Simulation summary

Q: What does r2SCAN+rVV10 give for GaEt3 adsorbed on fluorinated monoclinic ZrO2(-111), with 18.0 F per nm² (molecularly adsorbed at 0.75 per nm²) (remark: the surface is metastable, as it has a lower form)?
A: The shortest bond from adsorbate H to surface Zr is 2.48 Å, the largest change in Ga-C bond length on adsorption is 0.036 Å and the largest change in C-H bond length on adsorption is 0.011 Å.